Calculated properties

ScAlO3 [Pmn21], on the lattice of GaAlO3 by PBEsol => theoretical band gap 3.41 eV
tetragonal MgRa2F6 [I4/mmm, no. 139], on the lattice of Ba2MgF6 by r²SCAN => theoretical band gap 7.68 eV